triclinic ordered AlSb0.2P0.4As0.4 (space group P1) / BLYP+D3(BJ) (remark: doubtful: it includes the strain energy of another functional's geometry) / Al5P3As2–Al5Sb3As2 mixing energy (Imm2 endmembers as reference): 13.88 meV per atom
Al5Sb2PAs2 (space group Cm) / r2SCAN (remark: doubtful: it includes the strain energy of another functional's geometry) / Al5P3As2–Al5Sb3As2 mixing energy (Imm2 endmembers as reference): 23.28 meV per atom